Crystal	Space group	Theory	Remark	Maximum zone-center phonon frequency (no LO-TO splitting) [cm⁻¹]
tetragonal Ge3 Hf4 Si1 Zr4	No. 107	DFT (PBEsol)	without LO-TO splitting	327